| Formula | Space group | System | Functional | Remark | Result |
|---|---|---|---|---|---|
| AgAuSc | - | thin film exposing the (110) face, about 7 Å thick, with Cu for the outermost Ag | r2SCAN | - | density of states N(E) averaged over approximately EF ± 0.2 eV 0.669 states/eV per atom |
| SnIrRuTi | I-4m2 | Zn atom occupying a Sn lattice site (Zn_Sn), 1 in 8 | AM05 | doubtful: it includes the strain energy of another functional's geometry | ΔE_sub 0.1 eV |